DFT results

harmonic transition-state theory on optB88-vdW//rev-vdW-DF2 run on dissociation of H from adsorbed BH₂OC(CH₃)(CHC(CH₃)(O)), leaving BHOC(CH₃)(CHC(CH₃)(O))* with H* also adsorbed, at Ir(211) (remark: the same calculation in rev-vdW-DF2 missed its lab check on barriers; a bond is so stretched that an adsorbate may be little more than its pieces; a lower, chelated state may have been missed; the path may not begin at the reactant's pose; no saddle, as the path falls straight to the products) finished: log10 k_fwd (s⁻¹) at 200 °C = 11.1, log10 k_fwd (s⁻¹) at 300 °C = 11.4, log10 k_fwd (s⁻¹) at 400 °C = 11.6
harmonic transition-state theory on RPBE//rev-vdW-DF2 run on the reaction Rh(MeCp)(chd)* → Rh(cyclo[CH2CHCHCHCHCH])(MeCp)* + H* on Rh(211), chd: 1,3-cyclohexadiene (remark: an adsorbate's ring lies on the surface, and has nearly left its metal; DFT didn't follow the whole path) finished: log10 k_fwd (s⁻¹) at 200 °C = 12.7, log10 k_fwd (s⁻¹) at 300 °C = 12.8, log10 k_fwd (s⁻¹) at 400 °C = 12.8
harmonic transition-state theory on RPBE//rev-vdW-DF2 run on CH₃OH* → CH₃* + OH* on C₂H₅-precovered Ru(101̄5) (5.9 C₂H₅/nm²), 1.35 nm² cell (remark: the layer has a lower arrangement that the search missed; the search may have missed a lower arrangement of the layer; the reactant is unbound in this method, so this means little) finished: log10 k_fwd (s⁻¹) at 200 °C = -6.0, log10 k_fwd (s⁻¹) at 300 °C = -2.7, log10 k_fwd (s⁻¹) at 400 °C = -0.4
harmonic transition-state theory on r²SCAN+rVV10//rev-vdW-DF2 run on dissociation of adsorbed HfH(NH)F into adsorbed HfH(NH) and F on the Hf/N-terminated HfN(100) surface (remark: the same calculation in rev-vdW-DF2 missed its lab check on barriers) finished: log10 k_fwd (s⁻¹) at 200 °C = -0.5, log10 k_fwd (s⁻¹) at 300 °C = 1.7, log10 k_fwd (s⁻¹) at 400 °C = 3.3, log₁₀(k_−1/s⁻¹), reverse step, per site with θ = 1 for each reacting adsorbate, T = 300 °C = 4.6